Crystal  Space group  Theory  Energy separation between the two highest valence bands [eV]
C24H42As2Br2Pd  P-1, triclinic  r²SCAN+rVV10  0.15
K2(N3)Cl  P4/mbm  r2SCAN  0.60
Na4B2O5  C2/c, monoclinic  r2SCAN  0.00
Na2Ti(BO3)2  C2/m  r2SCAN  0.12